Calculated properties

With ωB97M-V/SMD//B3LYP-D4, we obtain for H3PO4-mediated Ge–O cleavage of Ge(OH)3-OSiH3 in water (cluster model for the oxide of SiGe) (1 further explicit water, etchant at 1 mol/L, associative path) (remark: this method missed its lab check) a free energy of the pre-reaction complex with respect to the isolated reactants at 25 °C of 16.0 kJ/mol, a Gibbs energy of activation Δ‡G for TS1 measured from the isolated reactants (formation of the Ge-O bond, 25 °C) of 21.6 kJ/mol, a Gibbs energy change from the separated reactants to the first intermediate (adduct) at 25 °C of 13.9 kJ/mol, a Gibbs free energy change from the isolated reactants to the second transition state (hydrogen transfer) at 25 °C of 41.9 kJ/mol, a G(INT2, adduct) − G(separated reactants) at 25 °C of 29.9 kJ/mol and a G(TS3, Ge-O breaking) − ΣG(isolated reactants) at 25 °C of 36.4 kJ/mol.
Calculations on the aqueous cleavage of the Ge-O bond of Ge(GeH3)(OH)2-OGeH3 (a cluster model of germanium's native oxide) by F⁻ (3 further explicit waters, etchant at 1 mol/L, associative path) with ωB97M-V/C-PCM//B3LYP-D4 (remark: this method missed its lab check) yield a free energy of the pre-reaction complex with respect to the isolated reactants at 25 °C of 16.0 kJ/mol, a Gibbs energy of activation Δ‡G for TS1 measured from the isolated reactants (formation of the Ge-F bond, 25 °C) of 29.3 kJ/mol, a free energy of the adduct intermediate relative to the isolated reactants at 25 °C of 16.7 kJ/mol, a Gibbs energy at 25 °C of the second transition state, where the germanium–oxygen bond breaks, referenced to infinitely separated reactants of 59.8 kJ/mol and a relative free energy of the product complex (PC) at 25 °C, with the sum of the isolated reactants set to zero of 27.3 kJ/mol.
Calculations on Si–Si bond rupture on H₂O attack in aqueous medium (silicon represented by the cluster SiH2(SiH3)–SiH3) (6 further explicit waters, in pure water, direct path with no adduct) with PBE0-D3(BJ)/SMD//B3LYP-D4 (remark: this method missed its lab check) yield a free energy of the pre-reaction complex with respect to the isolated reactants at 25 °C of 21.8 kJ/mol, a free energy of transition state TS1 above the separated reactants, Si-O formation, Si-Si breaking and transfer of 2 H, 25 °C of 114.8 kJ/mol, a G_rel of the intermediate after bond scission and attachment of a new group to the center (25 °C, reference: separated reactants) of 107.7 kJ/mol and a relative free energy of the product complex (PC) at 25 °C, with the sum of the isolated reactants set to zero of -24.4 kJ/mol.
With ωB97M-V/C-PCM//B3LYP-D4, we obtain for the Si–Si oxidation reaction between the ClO⁻ anion and the SiH(OH)2–SiH3 molecular cluster model of silicon in water (3 further explicit waters, etchant at 1 mol/L, multistep oxidation) (remark: this method missed its lab check) a free energy of the pre-reaction complex with respect to the isolated reactants at 25 °C of 7.8 kJ/mol, a Gibbs energy of activation Δ‡G for TS1 measured from the isolated reactants (formation of the Si-O bond, 25 °C) of 32.0 kJ/mol, a free energy of the adduct intermediate relative to the isolated reactants at 25 °C of 17.0 kJ/mol, a Gibbs energy of the second transition state relative to the separated reactants (Si-O forms, Si-Si breaks and O-Cl breaks, 25 °C) of 34.5 kJ/mol and a relative free energy of the product complex (PC) at 25 °C, with the sum of the isolated reactants set to zero of -534.3 kJ/mol.
Calculations on the reaction of water with Ge(OH)F2-OSiH3 (SiGe oxide cluster model) that breaks the Ge–O bond in aqueous solution (3 further explicit waters, in pure water, associative path) with LC-ωPBE-D3(BJ)/SMD//B3LYP-D4 (remark: this method missed its lab check) yield a free energy of the pre-reaction complex with respect to the isolated reactants at 25 °C of 17.0 kJ/mol, a Gibbs energy change from the separated reactants to the first intermediate (adduct) at 25 °C of -7.8 kJ/mol, a G_rel(TS2) at 25 °C (Ge–O bond making, isolated reactants = 0) of 7.9 kJ/mol, a G(INT2, adduct) − G(separated reactants) at 25 °C of -0.5 kJ/mol, a relative free energy ΔG of the adduct INT3 at 25 °C with the separated reactants as reference of 17.5 kJ/mol and a free energy ΔG of the fourth reaction intermediate referenced to infinitely separated reactants (adduct, 25 °C) of 12.4 kJ/mol.
With ωB97M-V/SMD//B3LYP-D4, we obtain for the aqueous cleavage of the Si-O bond of Si-OH at a corner of the cage Si4O6, whose other corners bear H (a cluster model of SiO2) by acid hydrolysis with H3O⁺ (3 further explicit waters, etchant at 1 mol/L, associative path) (remark: this method missed its lab check; probably too high, as the hydronium must stay beside the bond) a free energy of the pre-reaction complex with respect to the isolated reactants at 25 °C of 33.7 kJ/mol, a Gibbs energy of activation Δ‡G for TS1 measured from the isolated reactants (formation of the Si-O bond, 25 °C) of 68.3 kJ/mol, a Gibbs energy change from the separated reactants to the first intermediate (adduct) at 25 °C of 62.0 kJ/mol, a Gibbs free energy change from the isolated reactants to the second transition state (hydrogen transfer) at 25 °C of 66.9 kJ/mol, a G(INT2, adduct) − G(separated reactants) at 25 °C of 65.7 kJ/mol and a ΔG(TS3, H transfer) vs. separated reactants at 25 °C of 74.4 kJ/mol.
With ωB97M-V/C-PCM//B3LYP-D4, we obtain for the aqueous cleavage of the Si-Si bond of Si(OH)F-Si on an edge of a ten-atom cage cut from silicon and capped with H, as on a (100) face (a cluster model of silicon) by OH⁻ with N(CH3)4⁺ (3 further explicit waters, etchant at 1 mol/L, its parts already together, associative path) (remark: this method missed its lab check) a free energy of the pre-reaction complex with respect to the isolated reactants at 25 °C of -35.9 kJ/mol, a first transition-state Gibbs energy referenced to infinitely separated reactants (silicon–oxygen bond formation and 2 hydrogen transfers, 25 °C) of 15.2 kJ/mol, a Gibbs energy change from the separated reactants to the first intermediate (adduct) at 25 °C of -35.7 kJ/mol, a Gibbs free energy ΔG at 25 °C of the second transition state, in which the Si–Si bond breaks, referenced to infinitely separated reactants of -40.4 kJ/mol, a G_rel of intermediate 2 after bond scission and attachment of a new group to the center (25 °C, reference: separated reactants) of -70.3 kJ/mol and a ΔG(TS3, H transfer) vs. separated reactants at 25 °C of -46.3 kJ/mol.
Calculations on the aqueous-phase oxidation of Si(OH)3-GeH3 (a model cluster for SiGe) with H2SO5 at the Si-Ge bond (3 further explicit waters, etchant at 1 mol/L, its parts already together, multistep oxidation) with PBE0-D3(BJ)/SMD//B3LYP-D4 (remark: this method missed its lab check) yield a free energy of the pre-reaction complex with respect to the isolated reactants at 25 °C of 9.6 kJ/mol, a first transition-state Gibbs energy referenced to infinitely separated reactants (silicon–oxygen bond formation and 2 hydrogen transfers, 25 °C) of 62.7 kJ/mol, a free energy of the adduct intermediate relative to the isolated reactants at 25 °C of 53.9 kJ/mol, a G(TS2) − G(separated reactants), Ge–O forms, Si–Ge breaks, O–O breaks, 2 H transfers, 25 °C of 69.2 kJ/mol and a relative free energy of the product complex (PC) at 25 °C, with the sum of the isolated reactants set to zero of -458.9 kJ/mol.
With ωB97M-V/C-PCM//B3LYP-D4, we obtain for the breaking of the Si-N bond by OH⁻(aq) in SiN_x modeled as the cluster SiF3-NHSiF3 (3 further explicit waters, etchant at 1 mol/L, associative path) (remark: this method missed its lab check) a free energy of the pre-reaction complex with respect to the isolated reactants at 25 °C of -39.5 kJ/mol, a first transition-state Gibbs energy referenced to infinitely separated reactants (silicon–oxygen bond formation and 2 hydrogen transfers, 25 °C) of -6.5 kJ/mol, a Gibbs energy change from the separated reactants to the first intermediate (adduct) at 25 °C of -108.5 kJ/mol, a G(INT2, adduct) − G(separated reactants) at 25 °C of -73.3 kJ/mol, a Gibbs free energy of the third transition state (Si–N cleavage with 2 H transfers) relative to the separated reactants at 25 °C of -23.8 kJ/mol and a relative free energy of the product complex (PC) at 25 °C, with the sum of the isolated reactants set to zero of -123.6 kJ/mol.
With PBE0-D3(BJ)/SMD//B3LYP-D4, we obtain for TaO(OH)2–OTaO(OH)2 + H2O (aqueous Ta–O cleavage, Ta2O5 cluster model) (3 further explicit waters, in pure water, hydrolysis) (remark: this method missed its lab check; includes the metal's uptake of water; the metal may hold too few waters; forms with a further bridge, which can be much lower, were left out) a free energy of the pre-reaction complex with respect to the isolated reactants at 25 °C of -68.5 kJ/mol and a ΔG_TS (relative to separated reactants, Ta-O breaking, H transfer, T = 25 °C) of -16.5 kJ/mol.
Calculations on the aqueous SiH3-H + H2O reaction (Si–H cleavage assisted by H3PO4) (3 further explicit waters, etchant at 1 mol/L, direct path with no adduct) with DLPNO-CCSD(T)/CBS//B3LYP-D4 plus ωB97M-V/SMD solvation (remark: this method missed its lab check) yield a free energy of the pre-reaction complex with respect to the isolated reactants at 25 °C of 28.1 kJ/mol, a Gibbs free energy of activation for Si–O bond formation, Si–H bond cleavage and 4 H transfers at 25 °C relative to the separated reactants of 142.7 kJ/mol and a relative free energy of the product complex (PC) at 25 °C, with the sum of the isolated reactants set to zero of -31.7 kJ/mol.
With ωB97M-V/C-PCM//B3LYP-D4, we obtain for hydrolysis of the Ga-O bond of Ga(OH)2(H2O)-OSi(OH)3 under acidic conditions with H3O⁺ in aqueous solution (cluster model of a silicate of Ga) (3 further explicit waters, etchant at 1 mol/L, hydrolysis) (remark: this method missed its lab check; includes the metal's uptake of water; the metal may hold too few waters; forms with a further bridge, which can be much lower, were left out) a free energy of the pre-reaction complex with respect to the isolated reactants at 25 °C of -27.8 kJ/mol and a relative free energy of the product complex (PC) at 25 °C, with the sum of the isolated reactants set to zero of 10.0 kJ/mol.
With r²SCAN-D4/SMD//B3LYP-D4, we obtain for the cleavage of the Si–Si bond in the Si cluster model SiH(SiH3)2-SiH3 by HF in water (no further explicit waters, etchant at 1 mol/L, direct path with no adduct) (remark: this method missed its lab check) a free energy of the pre-reaction complex with respect to the isolated reactants at 25 °C of 17.8 kJ/mol, a Gibbs energy of the transition state relative to the separated reactants (Si-F forming, Si-Si breaking and H transfer, 25 °C) of 176.2 kJ/mol and a relative free energy of the product complex (PC) at 25 °C, with the sum of the isolated reactants set to zero of -59.3 kJ/mol.
With PBE0-D3(BJ)/SMD//B3LYP-D4, we obtain for the reaction of SiHF2-SiH3 (a silicon cluster model) with H3O⁺ in water that hydrolyzes the Si–Si bond (3 further explicit waters, etchant at 1 mol/L, associative path) (remark: this method missed its lab check; probably too high, as the hydronium must stay beside the bond) a free energy of the pre-reaction complex with respect to the isolated reactants at 25 °C of 34.9 kJ/mol, a Gibbs free energy difference ΔG at 25 °C of transition state 1 (Si-O formation accompanied by H transfer) with respect to the sum of the isolated reactants of 109.7 kJ/mol, a free energy of the adduct intermediate relative to the isolated reactants at 25 °C of 70.3 kJ/mol, a Gibbs free energy of TS2 (Si–Si cleavage and H transfer) relative to the separated reactants at 25 °C of 147.0 kJ/mol and a relative free energy of the product complex (PC) at 25 °C, with the sum of the isolated reactants set to zero of -59.6 kJ/mol.
With ωB97M-V/SMD//B3LYP-D4, we obtain for the GeF3-NHGe(OH)3 + OH⁻ reaction in water (Ge–N cleavage, cluster model of an oxidized Ge nitride surface) (3 further explicit waters, etchant at 1 mol/L, associative path) (remark: this method missed its lab check) a free energy of the pre-reaction complex with respect to the isolated reactants at 25 °C of -7.2 kJ/mol, a Gibbs energy change from the separated reactants to the first intermediate (adduct) at 25 °C of -38.6 kJ/mol, a G(INT2, adduct) − G(separated reactants) at 25 °C of -109.1 kJ/mol, a relative free energy ΔG of the adduct INT3 at 25 °C with the separated reactants as reference of -84.7 kJ/mol, a Gibbs energy ΔG of the 2-fold H-transfer transition state TS4 referenced to the separate reactants at 25 °C of -64.6 kJ/mol and a free energy ΔG of the fourth reaction intermediate referenced to infinitely separated reactants (adduct, 25 °C) of -128.2 kJ/mol.
Calculations on the aqueous cleavage of the Ge-Si bond of GeH(OH)2-SiH3 (a cluster model of SiGe) by F⁻ with NH4⁺ (3 further explicit waters, etchant at 1 mol/L, its parts already together, associative path) with r²SCAN-D4/SMD//B3LYP-D4 (remark: this method missed its lab check) yield a free energy of the pre-reaction complex with respect to the isolated reactants at 25 °C of 9.5 kJ/mol, a Gibbs energy of activation Δ‡G for TS1 measured from the isolated reactants (formation of the Ge-F bond, 25 °C) of 38.3 kJ/mol, a Gibbs energy change from the separated reactants to the first intermediate (adduct) at 25 °C of 25.1 kJ/mol, a Gibbs energy at 25 °C of the second transition state, where the germanium–silicon bond breaks, referenced to infinitely separated reactants of 133.2 kJ/mol, a G_rel of intermediate 2 after bond scission and attachment of a new group to the center (25 °C, reference: separated reactants) of 116.0 kJ/mol and a ΔG(TS3, H transfer) vs. separated reactants at 25 °C of 113.9 kJ/mol.
Calculations on the aqueous cleavage of the Si-O bond of Si-OH at a corner of the cage Si4O6, whose other corners bear H (a cluster model of SiO2) by water (3 further explicit waters, in pure water, associative path) with PBE0-D3(BJ)/SMD//B3LYP-D4 (remark: this method missed its lab check) yield a free energy of the pre-reaction complex with respect to the isolated reactants at 25 °C of 8.0 kJ/mol, a Gibbs energy of activation Δ‡G for TS1 measured from the isolated reactants (formation of the Si-O bond, 25 °C) of 41.4 kJ/mol, a Gibbs energy change from the separated reactants to the first intermediate (adduct) at 25 °C of 24.9 kJ/mol, a G(INT2, adduct) − G(separated reactants) at 25 °C of 42.8 kJ/mol, a relative free energy ΔG of the adduct INT3 at 25 °C with the separated reactants as reference of 25.7 kJ/mol and a free energy of the Si–O bond-breaking transition state TS4 relative to the isolated reactants at 25 °C of 35.5 kJ/mol.
With ωB97M-V/C-PCM//B3LYP-D4, we obtain for the aqueous cleavage of the Ge-Ge bond of GeH(GeH3)2-GeH3 (a cluster model of germanium) by OH⁻ with N(CH3)4⁺ (3 further explicit waters, etchant at 1 mol/L, its parts already together, direct path with no adduct) (remark: this method missed its lab check) a free energy of the pre-reaction complex with respect to the isolated reactants at 25 °C of 44.1 kJ/mol, a G_rel of the intermediate after bond scission and attachment of a new group to the center (25 °C, reference: separated reactants) of 76.1 kJ/mol, a Gibbs free energy change from the isolated reactants to the second transition state (hydrogen transfer) at 25 °C of 97.2 kJ/mol and a relative free energy of the product complex (PC) at 25 °C, with the sum of the isolated reactants set to zero of 48.8 kJ/mol.
With PBE0-D3(BJ)/SMD//B3LYP-D4, we obtain for the wet-etch step in which aqueous H3PO4 breaks the Si-N bond of SiH3-NHSiH3 (a cluster representing high-hydrogen-content nitride or polysilazane) (3 further explicit waters, etchant at 1 mol/L, associative path) (remark: this method missed its lab check) a free energy of the pre-reaction complex with respect to the isolated reactants at 25 °C of 25.0 kJ/mol, a free energy of the adduct intermediate relative to the isolated reactants at 25 °C of -1.9 kJ/mol, a Gibbs energy at 25 °C of the second transition state, where the silicon–nitrogen bond breaks, referenced to infinitely separated reactants of 12.8 kJ/mol and a relative free energy of the product complex (PC) at 25 °C, with the sum of the isolated reactants set to zero of -30.9 kJ/mol.
With ωB97M-V/C-PCM//B3LYP-D4, we obtain for the aqueous GeH2F-SiH3 + F⁻ reaction (Ge–Si cleavage, SiGe cluster model) (3 further explicit waters, etchant at 1 mol/L, direct path with no adduct) (remark: this method missed its lab check) a free energy of the pre-reaction complex with respect to the isolated reactants at 25 °C of 46.4 kJ/mol, a Gibbs energy of the first transition state relative to the separated reactants (Ge-F forms, Ge-O forms and Ge-Si breaks, 25 °C) of 134.1 kJ/mol, a G_rel of the intermediate after bond scission and attachment of a new group to the center (25 °C, reference: separated reactants) of 125.3 kJ/mol, a Gibbs free energy change from the isolated reactants to the second transition state (hydrogen transfer) at 25 °C of 125.3 kJ/mol and a relative free energy of the product complex (PC) at 25 °C, with the sum of the isolated reactants set to zero of -18.2 kJ/mol.
Calculations on the aqueous cleavage of the Zr-O bond of Zr(OH)3-OZr(OH)3 (a cluster model of ZrO2) by H3PO4 (2 further explicit waters, etchant at 1 mol/L, a path on which the metal first binds the new group) with LC-ωPBE-D3(BJ)/SMD//B3LYP-D4 (remark: this method missed its lab check; includes the metal's uptake of water; the metal may hold too few waters; forms with a further bridge, which can be much lower, were left out) yield a free energy of the pre-reaction complex with respect to the isolated reactants at 25 °C of -77.0 kJ/mol, a Gibbs energy of activation Δ‡G for TS1 measured from the isolated reactants (formation of the Zr-O bond, 25 °C) of -70.0 kJ/mol, a free-energy difference at 25 °C (first intermediate, with the bond intact and a non-water entering group attached to the metal, minus separated reactants) of -109.3 kJ/mol, a Gibbs free energy change from the isolated reactants to the second transition state (hydrogen transfer) at 25 °C of -95.2 kJ/mol, a G(INT2) − G(separated reactants) at 25 °C (bond intact, new non-aqua ligand on the metal) of -120.1 kJ/mol and a G(TS3, Zr-O forming) − G(separated reactants) at 25 °C of -118.8 kJ/mol.
With LC-ωPBE-D3(BJ)/SMD//B3LYP-D4, we obtain for the aqueous cleavage of the Ge-O bond of GeH(SiH3)2-OH (a cluster model of SiGe) by OH⁻ (3 further explicit waters, etchant at 1 mol/L, associative path) (remark: this method missed its lab check) a free energy of the pre-reaction complex with respect to the isolated reactants at 25 °C of 13.8 kJ/mol, a Gibbs free energy difference ΔG at 25 °C of transition state 1 (Ge-O formation accompanied by H transfer) with respect to the sum of the isolated reactants of 37.2 kJ/mol, a free energy of the adduct intermediate relative to the isolated reactants at 25 °C of 37.3 kJ/mol, a ΔG‡ of the second TS (Ge–O scission with H transfer, 25 °C) measured from the separated reactants of 41.8 kJ/mol and a relative free energy of the product complex (PC) at 25 °C, with the sum of the isolated reactants set to zero of 13.2 kJ/mol.
With PBE0-D3(BJ)/SMD//B3LYP-D4, we obtain for the aqueous cleavage of the Si-H bond of Si-H at a corner of a ten-atom cage cut from silicon and capped with H, as on a (111) face (a cluster model of silicon) by HF with H3O⁺ (3 further explicit waters, etchant at 1 mol/L, its parts already together, direct path with no adduct) (remark: this method missed its lab check) a free energy of the pre-reaction complex with respect to the isolated reactants at 25 °C of 27.9 kJ/mol, a Gibbs energy of activation Δ‡G from separated reactants (silicon–fluorine bond formation, silicon–hydrogen bond cleavage and hydrogen transfer, T = 25 °C) of 136.9 kJ/mol and a relative free energy of the product complex (PC) at 25 °C, with the sum of the isolated reactants set to zero of -21.7 kJ/mol.
With ωB97M-V/SMD//B3LYP-D4, we obtain for acid hydrolysis of the Si–N bond in the SiCN cluster model SiF3-NHCH3 by aqueous H3O⁺ (3 further explicit waters, etchant at 1 mol/L, associative path) (remark: this method missed its lab check; probably too high, as the hydronium must stay beside the bond) a free energy of the pre-reaction complex with respect to the isolated reactants at 25 °C of 42.2 kJ/mol, a Gibbs energy of activation Δ‡G for TS1 measured from the isolated reactants (formation of the Si-O bond, 25 °C) of 45.7 kJ/mol, a Gibbs energy change from the separated reactants to the first intermediate (adduct) at 25 °C of -18.7 kJ/mol, a Gibbs free energy change from the isolated reactants to the second transition state (hydrogen transfer) at 25 °C of -18.1 kJ/mol, a G(INT2, adduct) − G(separated reactants) at 25 °C of -35.1 kJ/mol and a ΔG(TS3, Si–N cleavage + H transfer) vs. separated reactants at 25 °C of 19.8 kJ/mol.
Calculations on neutral hydrolysis of the Hf–N bond of Hf(OH)3-NHHf(OH)3 (a model cluster for the oxidized hafnium nitride surface) in water (3 further explicit waters, in pure water, hydrolysis) with PBE0-D3(BJ)/SMD//B3LYP-D4 (remark: this method missed its lab check; includes the metal's uptake of water; the metal may hold too few waters; forms with a further bridge, which can be much lower, were left out) yield a free energy of the pre-reaction complex with respect to the isolated reactants at 25 °C of -149.0 kJ/mol, a Gibbs energy of activation Δ‡G from separated reactants (hafnium–nitrogen bond cleavage, T = 25 °C) of -87.3 kJ/mol and a relative free energy of the product complex (PC) at 25 °C, with the sum of the isolated reactants set to zero of -183.1 kJ/mol.
Calculations on the aqueous cleavage of the Si-O bond of Si(CH3)(OH)2-OSi(OH)3 (a cluster model of a low-k organosilicate) by HF2⁻ with NH4⁺ (3 further explicit waters, etchant at 1 mol/L, its parts already together, associative path) with ωB97M-V/SMD//B3LYP-D4 (remark: this method missed its lab check) yield a free energy of the pre-reaction complex with respect to the isolated reactants at 25 °C of 2.3 kJ/mol, a first transition-state Gibbs energy referenced to infinitely separated reactants (silicon–fluorine bond formation and 2 hydrogen transfers, 25 °C) of 55.7 kJ/mol, a Gibbs energy change from the separated reactants to the first intermediate (adduct) at 25 °C of 26.3 kJ/mol, a Gibbs free energy change from the isolated reactants to the second transition state (hydrogen transfer) at 25 °C of 48.2 kJ/mol, a G(INT2, adduct) − G(separated reactants) at 25 °C of 41.7 kJ/mol and a ΔG(TS3, H transfer) vs. separated reactants at 25 °C of 50.9 kJ/mol.
With r²SCAN-D4/SMD//B3LYP-D4, we obtain for the aqueous cleavage of the Ga-O bond of Ga(OH)2(H2O)-OIn(OH)2(H2O) (a cluster model of an oxide of In, Ga, Zn or Sn, such as IGZO or ITO) by F⁻ (3 further explicit waters, etchant at 1 mol/L, a path on which the metal first binds the new group) (remark: this method missed its lab check; includes the metal's uptake of water; the metal may hold too few waters; forms with a further bridge, which can be much lower, were left out) a free energy of the pre-reaction complex with respect to the isolated reactants at 25 °C of -45.4 kJ/mol, a Gibbs energy of activation Δ‡G for TS1 measured from the isolated reactants (formation of the Ga-F bond, 25 °C) of -23.2 kJ/mol, a Gibbs energy with respect to the infinitely separated reactants of the intermediate with the bond intact and a new group other than water coordinated to the metal at 25 °C of -44.1 kJ/mol and a Gibbs energy at 25 °C of the second transition state, where the gallium–oxygen bond breaks, referenced to infinitely separated reactants of -18.0 kJ/mol.
Calculations on acid-promoted hydrolysis of the Hf–N linkage in Hf(OH)3-NHHf(OH)3, a molecular model of surface-oxidised hafnium nitride, by H3O⁺ in the aqueous phase (3 further explicit waters, etchant at 1 mol/L, hydrolysis) with ωB97M-V/SMD//B3LYP-D4 (remark: this method missed its lab check; includes the metal's uptake of water; the metal may hold too few waters; forms with a further bridge, which can be much lower, were left out) yield a free energy of the pre-reaction complex with respect to the isolated reactants at 25 °C of -197.4 kJ/mol.
Calculations on the aqueous cleavage of the Si-Si bond of SiH2F-SiH3 (a cluster model of silicon) by NH2O⁻ (3 further explicit waters, etchant at 1 mol/L, associative path) with PBE0-D3(BJ)/SMD//B3LYP-D4 (remark: this method missed its lab check) yield a free energy of the pre-reaction complex with respect to the isolated reactants at 25 °C of 24.7 kJ/mol, a Gibbs energy change from the separated reactants to the first intermediate (adduct) at 25 °C of -19.6 kJ/mol, a G_rel(TS2) at 25 °C (Si–O bond making, isolated reactants = 0) of 18.6 kJ/mol, a G(INT2, adduct) − G(separated reactants) at 25 °C of 8.4 kJ/mol, a ΔG of the third saddle point relative to separated reactants, breaking of the Si-Si bond, 25 °C of 19.2 kJ/mol and a relative Gibbs energy of IM3 at 25 °C (bond broken, new group bound to the center, separated reactants = 0) of -22.0 kJ/mol.
With PBE0-D3(BJ)/SMD//B3LYP-D4, we obtain for the aqueous cleavage of the Si-Si bond of Si(OH)3-SiH2CH3 (a cluster model of carbon-doped silicon) by HF2⁻ (3 further explicit waters, etchant at 1 mol/L, associative path) (remark: this method missed its lab check) a free energy of the pre-reaction complex with respect to the isolated reactants at 25 °C of 8.5 kJ/mol, a Gibbs free energy difference ΔG at 25 °C of transition state 1 (Si-F formation accompanied by H transfer) with respect to the sum of the isolated reactants of 59.4 kJ/mol, a free energy of the adduct intermediate relative to the isolated reactants at 25 °C of 33.0 kJ/mol, a Gibbs free energy of TS2 (Si–Si cleavage and H transfer) relative to the separated reactants at 25 °C of 88.4 kJ/mol and a relative free energy of the product complex (PC) at 25 °C, with the sum of the isolated reactants set to zero of -92.4 kJ/mol.
Calculations on the aqueous cleavage of the In-O bond of In(OH)F(H2O)-OIn(OH)2(H2O) (a cluster model of In2O3) by acid hydrolysis with H3O⁺ (3 further explicit waters, etchant at 1 mol/L, hydrolysis) with ωB97M-V/C-PCM//B3LYP-D4 (remark: this method missed its lab check; includes the metal's uptake of water; the metal may hold too few waters; forms with a further bridge, which can be much lower, were left out) yield a free energy of the pre-reaction complex with respect to the isolated reactants at 25 °C of -129.8 kJ/mol, a Gibbs energy of activation Δ‡G from separated reactants (indium–oxygen bond cleavage, T = 25 °C) of -85.7 kJ/mol and a relative free energy of the product complex (PC) at 25 °C, with the sum of the isolated reactants set to zero of -101.0 kJ/mol.
Calculations on the aqueous reaction of H3PO4 with TiF3-NHTi(OH)3 (a model cluster for the oxidised surface of titanium nitride) that breaks the Ti–N bond (3 further explicit waters, etchant at 1 mol/L, a path on which the metal first binds the new group) with PBE0-D3(BJ)/SMD//B3LYP-D4 (remark: this method missed its lab check; includes the metal's uptake of water; the metal may hold too few waters; forms with a further bridge, which can be much lower, were left out) yield a free energy of the pre-reaction complex with respect to the isolated reactants at 25 °C of -66.4 kJ/mol, a Gibbs energy of activation Δ‡G for TS1 measured from the isolated reactants (formation of the Ti-O bond, 25 °C) of -45.0 kJ/mol, a Gibbs energy with respect to the infinitely separated reactants of the intermediate with the bond intact and a new group other than water coordinated to the metal at 25 °C of -93.1 kJ/mol and a relative free energy of the product complex (PC) at 25 °C, with the sum of the isolated reactants set to zero of -154.9 kJ/mol.